Simulation summary

SG4 predicts that Cs2BeO2 [No. 12] has a hole effective mass (harmonic mean over directions) of 4.413 m₀.
DFT (LDA) predicts that Sc2BiSbTe6 [No. 8] has a hole effective mass (harmonic mean over directions) of 0.356 m₀.